Calculated properties

When Ru(dmbd)(CO)3 adsorbed on Ru(10-15) precovered with 5.9 CO per nm² (1.69 nm² cell, dmbd: 2,3-dimethylbutadiene) is calculated with rev-vdW-DF2 (remark: this method missed its lab check on clean surfaces), the adsorption energy (negative if bound) is -4.36 eV.
When CH$_3$(ad) on a Mo(110) slab preloaded with 2.3 C5H4Et groups per nm² (1.75 nm² cell) is calculated with RPBE//rev-vdW-DF2 (remark: the same calculation in rev-vdW-DF2 missed its lab check on clean surfaces), the adsorption energy (negative if bound) is -1.38 eV.